Computed values

transition-state theory on rev-vdW-DF2//r2SCAN+rVV10 predicts that the reaction Hf(NMe2)4 → Hf(NMe2)3* + NMe2* (Hf(NMe2)4 = tetrakis(dimethylamido)hafnium) at a full inhibitor layer of butanethiol (bound by BuSH → C4H9S* + ½ H2; 5.9 per nm²) on bare (100) face of copper (1.01 nm² surface unit cell, gas-phase pressure of 10 Pa) (remark: not checked against measurements; a surface atom is drawn up, over an unknown barrier; from a constrained structure, not a true saddle; its electronic state is in doubt; the final products' energy is unknown; with estimated vibrations) has a log10(net TOF / s⁻¹) at 150 °C, without competing reactions of -44.1, a log10(net TOF / s⁻¹) at 250 °C, without competing reactions of -36.7 and a log10(net TOF / s⁻¹) at 350 °C, without competing reactions of -31.6.